According to DFT (r2SCAN), the (21-31) facet of Rh3Ni2Ca in P6/mmm (no spin) has a surface energy of 1.95 J/m².

According to DFT (r2SCAN), Ni2CuS3 in R3m has a formation energy of -0.36 eV per atom.

According to DFT (r2SCAN), Al2Pd7IrCa2 in Pmmm has a density of 9.24 g/cm³, an energy above competing phases of 146 meV/atom, a cohesive energy of 4.54 eV/atom and a states at Fermi level of 0.59 per eV per atom.

At the DFT (r2SCAN) level, Ag4CdAl3 in P3m1 shows a bulk modulus of 97 GPa.